Calculated properties

According to HSE06 on r2SCAN geometries, a Zn atom (bonded to 4 O at 1.90 to 2.31 Å) in melt-quenched amorphous InGaZnO4 (quench rate 270 K/ps) (melt-quench model no. 8, without defects) (remark: such values missed their lab check; a learned potential made the glass) has a QCC C_Q for Zn-67 of -35.2 MHz.

At the r2SCAN + Boltzmann transport with a constant mean free path level, Mg2Ga5 (No. 139) (r2SCAN-relaxed structure) (remark: this method missed its lab check) shows an apparent carrier conc. n_Hall at 295 K (from magnitude of avg. R_H) of 2.04 ×10²² cm⁻³ and a carrier Hall mobility normalised to a mean free path of 1 nm at 295 K of 1.57 cm²/(V s).

According to PBEsol, a (001) superlattice of rock-salt MgO and BeO (2 and 1 cation planes in turn, stress-free, space group Cc, pseudocubic axes a ≤ b, single domain at 0 K and fixed strain) (remark: not checked against measurements; the rock-salt cell is probably only metastable; functionals give different forms of the rock-salt cell; functionals disagree over twofold along one direction; functionals give different space groups; r2SCAN+rVV10 misses the rise in permittivity seen in real (Be,Mg)O films) has a mean static dielectric constant ε_0 of 9.57, a cross-plane static dielectric constant κ of 10.1, a static k-value in the a direction of 8.86, a static dielectric tensor component ε_bb of 9.72 and a static dielectric tensor component ε_cc of 10.1.

According to r2SCAN-D4//ωB97X-D3(BJ), the gas-phase dissociative ionization e⁻ + V(NMe2)4 → V(NMe2)3⁺ + NMe2 + 2 e⁻ (remark: not checked against measurements) has a thermochemical threshold E_th(0 K) of 8.63 eV.

At the HSE06-D3(BJ)//r2SCAN+rVV10 level, the reaction O-H* + MoO2Cl2 → O-MoO2Cl* + HCl at a full inhibitor layer of butanethiol (bound by BuSH + OH* → C4H9S* + H2O; 3.1 per nm²) on amorphous Ta2O5 with 4.7 OH per nm² (1.27 nm² cell) (remark: not checked against measurements; one patch of a glass that a learned potential made; the slab has a lower form) shows a TS energy relative to separated reactants of -0.10 eV, a ΔE‡ (from the adsorbed state) of 1.04 eV, an increase in TS energy caused by the inhibitor, relative to the uninhibited surface, each at its best site of 1.27 eV, a ΔE_r for forming the adsorbed products from the non-interacting reactants of -0.56 eV and a reaction energy from the separated reactants to the separated products of -0.26 eV.

According to RPBE//rev-vdW-DF2, the bond scission of adsorbed PFO that gives PF* and O* on rhodium (111) has an energy barrier for the surface reaction from the adsorbed initial state of 1.44 eV.

At the RPBE//rev-vdW-DF2 level, Si-terminated CoSi2(111): SiHOC(CH3)(CHC(CH3)(O))* -> SiOC(CH3)(CHC(CH3)(O))* + H* shows an energy barrier for the surface reaction from the adsorbed initial state of 1.10 eV.

At the r2SCAN ΔSCF level, an O atom (of a hydroxyl; neighbours Zn at 1.97 Å (which has 4 O), Zn at 2.05 Å (4 O), In at 2.31 Å (5 O); H at 0.986 Å; 0.99 Å from the defect) at interstitial H (charge -1; as a hydroxyl; nearest metals Zn at 2.4 Å, Zn at 2.4 Å, Zn at 2.5 Å, Ga at 2.8 Å and In at 3.0 Å) in amorphous In-Ga-Zn oxide (In:Ga:Zn = 1:1:2) (remark: a learned potential made the glass; it may ionize in a larger cell; metals trap two of the electrons, and in HSE06 such forms are almost never as stable as charge +1; without the cell's charged background, about 0.2 eV higher per unit of positive charge) shows a core-electron binding energy shift ΔCEBE of O 1s from the O mean in the defect-free film of 1.00 eV.

At the transition-state theory on rev-vdW-DF2//r2SCAN+rVV10 level, the reaction NH2* + aniline → NHPh* + NH3 on NH2-functionalized α-cristobalite SiO2(101) (4.9 groups nm⁻²) (10 Pa gas pressure, 1.63 nm² cell) (remark: this method missed its lab check on sticking probabilities; the slab has a lower form; the surface is metastable, as it has a lower form) shows a log10(net TOF / s⁻¹) at 150 °C, without competing reactions of -10.8, a log10(net TOF / s⁻¹) at 250 °C, without competing reactions of -9.0, a log10(net TOF / s⁻¹) at 350 °C, without competing reactions of -7.7 and a log10(net TOF / s⁻¹) at 450 °C, without competing reactions of -6.8.

At the B2GP-PLYP-D3(BJ)//ωB97X-D3(BJ) level, gaseous Pd(OAc)2 (name: bis(acetato)palladium) (remark: not checked against measurements) shows a VIE of 9.46 eV, an IE_ad of 9.36 eV, a vertical EA of 0.94 eV, an EA_adiab of 2.11 eV and a vertical electron detachment energy of the anion of 3.57 eV.

According to r2SCAN+rVV10, O/α-Al2O3(0001) (single adatom, clean surface) has a nearest-neighbor O distance at the lowest-energy site of 1.53 angstrom, an adsorption height at the most stable site, measured from the clean surface's topmost atom of 1.29 angstrom, a Bader partial charge at the energetically preferred site of -0.70 e and an adatom local spin magnetic moment, magnitude, by Hirshfeld analysis at the energetically most favorable site of 0.00 μB.

According to DD-PBE0, the self-trapped-hole peroxide state (q = +2) in a-In-Ga-Zn-O with In:Ga:Zn = 3:1:2 (avg. of sites at the VB top) (remark: a learned potential made the glass; not checked against measurements, and a related check on crystals missed) has a (+2/0) charge transition level below the CBM of 1.60 eV and a (+2/0) charge transition level above the VBM of 1.36 eV.

At the r2SCAN+rVV10 level, In-site Na (Na_In) in InAs (remark: this charge state isn't settled) shows a r_min(Na–As), charge state q = 0 of 2.71 angstrom and an off-center displacement of Na (charge state 0) of 0.78 angstrom.

At the LAK with a full core hole on r2SCAN geometries level, an O atom (neighbours Ga at 1.86 Å (which has 4 O), In at 2.23 Å (6 O), In at 2.31 Å (5 O), In at 2.31 Å (6 O)) in amorphous indium gallium oxide with an atomic In:Ga ratio of 1:1 (no defects, quench #3, broadening = 1 eV, energy calibrated to expt. ZnO peak) (remark: such values missed their lab check; a learned potential made the glass) shows an O K-edge XANES onset energy at σ = 0.25 Mb of 531.83 eV, a centroid energy of the O K-edge absorption spectrum between 528 and 548 eV of 538.11 eV, a 1st peak energy in O K-XANES (of 4 peaks) of 533.8 eV, an E_peak (O K-edge XAS, 2nd of 4 peaks) of 536.7 eV, a hν at O K-edge XAS peak 3 of 4 of 539.5 eV and a location of the 4th of 4 maxima in the O K-edge absorption cross-section of 546.2 eV.

At the r2SCAN-D4//ωB97X-D3(BJ) level, electron-impact ion-pair formation from gas-phase BCl2(OH2) giving BCl(OH2)⁺ and Cl⁻ (remark: not checked against measurements) shows a thermochemical threshold E_th(0 K) of 7.49 eV.

At the rev-vdW-DF2 level, the reaction CH3CH2CH2* → CH3CH2CH* + H* on Si-terminated hexagonal MoSi2(10-11) shows a C-H bond length in the transition state (breaking bond) of 1.67 angstrom, an absolute value of the transition-state imaginary frequency, frozen slab of 906 cm-1, a transition-state net Bader charge of the adsorbate of -1.00 e and a zero-point vibrational energy correction to the forward reaction barrier of -0.16 eV.

At the transition-state theory on r2SCAN+rVV10 level, MoOCl4 adsorbed on a full inhibitor layer of ethanol (bound by EtOH → C2H5O* + ½ H2; 6.7 per nm²), less one molecule per cell, on clean TiN(100) (10 Pa gas pressure, 1.78 nm² cell) (remark: not checked against measurements; with estimated vibrations) shows a log10 of the equilibrium fractional coverage by the intact molecule at 400 °C, ignoring reactions of 0.0.

According to r2SCAN+rVV10, a single HF molecule on a free-standing h-BN monolayer with a pore formed by removing one six-membered ring and passivating each of the 6 edge atoms with one H (permeation TS) (remark: within the noise) has an imaginary frequency along the reaction coordinate with the sheet fixed of 81 cm-1.

At the HSE06 ΔSCF on r2SCAN+rVV10 geometries level, a surface O atom (bonded to 2 Zr; accepting an H bond from N; 0.4 Å below the adsorbate-free surface's top heavy atom) beside reacted HfCp(NMe2)3 (turned into C11H24HfN3 (with H from the slab, on O)) on hydroxylated (-111) face of monoclinic-phase ZrO2 bearing 4.5 bridging OH groups per square nanometer (0.75 nm⁻² coverage) (remark: its lab check passed, but had no case like this; other products may be lower) shows a binding energy E_b of the oxygen 1s level with respect to the vacuum level of the surface without adsorbates (calibrated to one measured line) of 533.58 eV and an O 1s binding energy shift relative to the substrate peak of -1.05 eV.

According to PBEsol, K2Mg5Sn3 (No. 139) (r2SCAN-relaxed structure) has a Fermi velocity averaged over the Fermi surface of 3.56 ×10⁵ m/s.

At the HISS level, the O-site N dopant in amorphous InGaZnO (In/Ga/Zn = 2/1/1) (site: O, original neighbors: Ga 1.86 Å, Ga 1.88 Å, Zn 2.10 Å, In 2.14 Å) (remark: a learned potential made the glass; not checked against measurements, and a related check on crystals missed; one site in one model) shows a (+1/−1) charge transition level below the CBM of 1.44 eV and a (+1/−1) charge transition level above the VBM of 1.72 eV.

According to HSE06 ΔSCF on r2SCAN+rVV10 geometries, an Al atom (in C2H6Al; bonded to 2 C, and to 2 F of the surface) of reacted AlMe3 (split into C2H6AlF (with F from the slab, on F) and CH3 (on Si)) on silicon (100) surface in the 2×1 reconstruction with one fluorine atom bonded to each dimer atom (0.85 nm⁻² coverage) (remark: not checked against measurements; other products may be lower) has an Al 2p3/2 core-level shift vs. Al bonded to 3 C in gas-phase Al(CH3)3 of 0.40 eV.

At the TASK level, an O vacancy near the interface of SiO2 on 4H-SiC, polar (0001)/(000-1) faces (depth 3.1 Å in a-SiO2 from interface 1, on Si-face 4H-SiC (0001), site with 2 Si bonds) (remark: one site in one model; one charge is only metastable; the same calculation in HSE06 missed its lab check) shows a thermodynamic charge-state transition energy (+1/0) measured from the valence band top of 4H-SiC of -0.58 eV.

At the transition-state theory on r2SCAN+rVV10 level, the reaction [C4H9O3P]H* + MoOCl4 → [C4H9O3P]MoOCl3* + HCl at a full inhibitor layer of butylphosphonic acid (bound by BuPO3H2 → PC4H10O3* + ½ H2; 5.9 per nm²), less one molecule per cell, on clean (110) surface of molybdenum (10 Pa gas pressure, 1.54 nm² cell) (remark: not checked against measurements; each molecule is taken to wait as the bound ion; from a constrained structure, not a true saddle; its electronic state is in doubt; the adsorbed precursor is ionized, so this holds only at about one per cell; the final products' energy is unknown; the reference layer relaxed to a lower form; with estimated vibrations) shows a log10(net TOF / s⁻¹) at 250 °C, without competing reactions of -19.9, a log10(net TOF / s⁻¹) at 400 °C, without competing reactions of -12.7 and a log10(net TOF / s⁻¹) at 550 °C, without competing reactions of -8.2.

According to r2SCAN+rVV10, a 5-atom Al cluster on Ru(0001), with a quarter layer of O in hcp hollows (2×2) (unreacted with the surface) (remark: this method missed its lab check; a larger cell may hold a lower, longer shape; rests on an intact structure that is metastable against reacting with the surface; the slab's magnetism may be an artefact) has an energy of the heaped or upright form less the flat-lying form of 1.08 eV.

At the r2SCAN+rVV10 level, zinc blende GaN with Zn on 16.7% of the cation sites and Zr on 16.7% of the cation sites (stress-free, one quasi-random Ga32Zn8Zr8N48 cell) shows an effective CN of N of 3.9 and a mean bond length at N sites of 1.982 angstrom.

At the scalar-relativistic r2SCAN level, the isolated neutral K–Sb diatomic system (lowest-lying state found, rV(r)/(Z_1Z_2) in atomic units) (remark: not checked against measurements) shows a V(r)/[Z₁Z₂e²/(4πε₀r)] at a separation of 2 Å of 0.000625, a V(r)/[Z₁Z₂e²/(4πε₀r)] at a separation of 2.2 Å of 0.000360, a V(r)/[Z₁Z₂e²/(4πε₀r)] at a separation of 2.4 Å of 0.000114, a V(r)/[Z₁Z₂e²/(4πε₀r)] at a separation of 2.6 Å of -4.58e-05 and a V(r)/[Z₁Z₂e²/(4πε₀r)] at a separation of 2.8 Å of -0.000153.

At the PBE0-D3(BJ)//ωB97X-D3(BJ) level, the gas-phase dissociative ionization e⁻ + AlPhCl2 → AlCl2⁺ + Ph + 2 e⁻ (remark: not checked against measurements) shows a thermochemical threshold E_th(0 K) of 11.80 eV.

According to r2SCAN+rVV10, the etch step (*N)2(*NH)SiCl + HF(g) + HF(g) → (*N)2(*NH)SiF + HCl(g) + HF(g) (HF replacing Cl, with a second HF as the proton's relay) on β-Si3N4(0001) with 6.0 × 10¹⁴ Cl/cm² and 6.0 × 10¹⁴ NH/cm² (1.50 nm² supercell) has a Δμ_z per cell (TS − initial surface, z pointing out of the surface) of 0.06 e Å and a Δμ per cell along the outward normal (final minus initial surface, any gaseous product removed) of 0.00 e Å.

At the ωB97M-V/SMD//B3LYP-D4 with 12 explicit outer waters level, the aqueous equilibrium [Pt(H2O)4]²⁺ + C2H4NO2⁻ ⇌ [Pt(C2H4NO2)(H2O)2]⁺ + 2 H2O (ligand, in any protonation state: glycinate) (remark: this method missed its lab check; the method's mean absolute error on like measurements is 1.8 log units) shows a lg K for complex formation at 25 °C of 16.9 and a Δ_rG° at 25 °C of -96.7 kJ/mol.

At the harmonic transition-state theory on optB88-vdW//rev-vdW-DF2 level, the reaction SiCl2N(C(CH3)(NCH3))(CH3)* → Me-amd* + SiCl2* on Ru/Si-terminated CsCl-type RuSi(110) (Me-amd: N,N'-dimethylacetamidinate) (remark: the same calculation in rev-vdW-DF2 missed its lab check on barriers) shows a log10 of the forward rate constant in s⁻¹ at 200 °C of 8.2, a log10 of the forward rate constant in s⁻¹ at 300 °C of 9.0 and a log10 of the forward rate constant in s⁻¹ at 400 °C of 9.5.

According to HISS, Hf-site Cr (Cr_Hf) in baddeleyite-type HfO2 (total spin moment of 2 μB in the 0 charge state and 3 μB in the -1 charge state) (remark: such values missed their lab check) has a vertical luminescence energy for conduction-band electron capture, initial defect charge 0 of 3.60 eV and a vertical photoionization energy for electron emission from charge state -1 of 6.10 eV.